DFT (r2SCAN) predicts that MnZnGe2As4 (space group #26) has a magnetic moment per atom of 0.00 μB per atom. r2SCAN+U predicts that Rb2HgCoF6 (space group #225) has a largest atom-resolved magnetic moment of 2.62 μB, a μ_0M of 0.00 T and a magnetic energy difference ΔE = E_other − E_FM (lowest-energy other order) of -9 meV per magnetic atom.